Simulation summary

Task: estimate the ωB97M-V/SMD//B3LYP-D4 result for the aqueous cleavage of the W-O bond of WO2(OH)-OWO2OH (a cluster model of WO3) by HF2⁻ with NH4⁺ (3 further explicit waters, etchant at 1 mol/L, its parts already together, a path on which the metal first binds the new group) (remark: this method missed its lab check; the vibrations don't confirm a saddle; includes the metal's uptake of water; the metal may hold too few waters; forms with a further bridge, which can be much lower, were left out).
Answer: electronic energy of the third transition state relative to the separated reactants (W-O breaks) -132.7 kJ/mol

Task: estimate the rev-vdW-DF2 result for the reaction Rh(acac)2* → Rh(acac)* + acac* on Al/Rh-terminated RhAl(110) (acac: acetylacetonate) (remark: the barrier may be too low, as DFT didn't follow the whole path; the barrier may be far too high, as the path may not begin at the reactant's lowest pose).
Answer: magnitude of the transition state's imaginary frequency (rigid slab) 97 cm-1 and zero-point correction to the forward barrier 0.00 eV

Q: What does optB86b-vdW on r²SCAN geometries give for Mn impurity in hexagonal VN (vanadium nitride) (P$\bar{6}$m2, #187) (chemical-potential range limited by precipitation of the pure elements or by vacancies forming spontaneously, without other compounds as competing phases) (remark: not checked against measurements; this route is in doubt)?
A: The equilibrium activation energy of diffusion as an interstitial, from its most stable site (V-rich) is 7.34 eV and the equilibrium activation energy of diffusion as an interstitial, from its most stable site (N-rich) is 10.07 eV.

Task: estimate the binary-encounter-Bethe (BEB) theory on Hartree-Fock orbitals with an ωB97M-V threshold result for gaseous GeH2I2 (name: diiodogermane) (remark: this method missed its lab check).
Answer: peak total electron-impact ionization cross section 14.5 Å²

Task: estimate the PBEsol on r²SCAN geometries result for zinc diffusion via vacancies in orthorhombic ZrSi$_2$ (zirconium disilicide) (Cmcm, #63) (Si-site substitution with a V_Si partner, c < a < b setting) (remark: the same calculation in r2SCAN missed its lab check).
Answer: activation energy of diffusion at a fixed vacancy concentration 1.44 eV

Task: estimate the rev-vdW-DF2 result for substitutional Ni on the W site next to S vacancy in freestanding 2H-WS$_2$ monolayer (remark: a lower bound, as the guest's own compounds aren't counted; not checked against measurements).
Answer: formation energy when neutral (W-rich, with Ni from fcc Ni) 4.40 eV and formation energy when neutral (S-rich, with Ni from fcc Ni) 3.15 eV

Q: What does LC-ωPBE-D3(BJ)/SMD//B3LYP-D4 give for the aqueous cleavage of the Si-Si bond of SiF3-SiH2PH2 (a cluster model of phosphorus-doped silicon) by water (3 further explicit waters, in pure water, associative path) (remark: this method missed its lab check; the change with temperature is unreliable)?
A: The log10 of the Eyring rate per bond in s⁻¹ (80 °C, in pure water) is -3.7 and the log10 of the Eyring rate per bond in s⁻¹ (160 °C, in pure water) is -2.2.

Task: estimate the r²SCAN result for $\mathrm{F_{C}}$-$\mathrm{F_{i}}$ in 4H-silicon carbide (quasi-cubic C site, spin moment 1 μB in charge state +1 and 0 μB in charge state 0) (remark: this method missed its lab check).
Answer: transition level above valence band (+1/0) 2.26 eV and transition level below conduction band (+1/0) 0.35 eV

Task: estimate the GGA-PBEsol result for P diffusion along the Σ5 (310)[001] symmetric tilt grain boundary in bcc Mo (remark: the same calculation in r2SCAN missed its lab check).
Answer: activation energy including any defect formation (along [001]) 1.66 eV, activation energy including any defect formation (along [1-30]) 1.66 eV, activation energy in the easiest direction minus the bulk's -2.24 eV and activation energy in the easiest direction minus the bulk's, plus the segregation energy -3.70 eV

Task: estimate the PW6B95-D3(BJ)//ωB97X-D3(BJ) result for the gas-phase reaction of Ru(CH$_2$CHCH$_2$)$_2$ with CH$_4$ giving the oxidative-addition product RuH(CH$_2$CHCH$_2$)$_2$(CH$_3$) (remark: the same calculation in ωB97M-V missed its lab check on transition metals' reaction enthalpies; a species has a lower, rearranged form).
Answer: reaction enthalpy at 298 K 4.9 kJ/mol

Task: estimate the harmonic transition-state theory on RPBE//rev-vdW-DF2 result for the reaction AlI3* → AlI2* + I* on Al-terminated θ-CuAl2(001) precovered with 2.2 acac per nm² (1.83 nm² cell, acac: acetylacetonate) (remark: the layer rearranges into a higher form than its reference, and a lower one may exist; the layer has a lower arrangement that the search missed; the surface itself rearranges; may be too fast, as any rise to the separated fragments isn't counted; the reactant is unbound in this method, so this means little).
Answer: log10 of the forward rate constant in s⁻¹ (200 °C) 13.0, log10 of the forward rate constant in s⁻¹ (300 °C) 13.1 and log10 of the forward rate constant in s⁻¹ (400 °C) 13.1

Q: What does transition-state theory on r²SCAN+rVV10 give for the reaction O-AlMe2* + H2 → O-AlHMe* + CH4 (co-reactant's ligand exchange; following O-H* + AlMe3 → O-AlMe2* + CH4; the grafted Al is bonded to one O and one OH of the surface) on α-cristobalite SiO$_2$(101) at a hydroxyl coverage of 4.9 nm⁻² (one OH per silanol Si) (slab area 1.63 nm² per cell) (remark: this method missed its lab check on barriers)?
A: The log10 of the rate of crossing the barrier in s⁻¹ (from the gas at 1 Torr, per free site, 100 °C) is -17.5, the log10 of the rate of crossing the barrier in s⁻¹ (from the gas at 1 Torr, per free site, 200 °C) is -12.8, the log10 of the rate of crossing the barrier in s⁻¹ (from the gas at 1 Torr, per free site, 300 °C) is -9.7 and the log10 of the rate of crossing the barrier in s⁻¹ (from the gas at 1 Torr, per free site, 400 °C) is -7.5.